HSE06 gives InGa4P2As3 (space group I-4m2) a calculated largest spacing between adjacent energy levels near the Fermi level of 1.427 eV and a calculated E_gap (HOMO-LUMO) of 1.427 eV.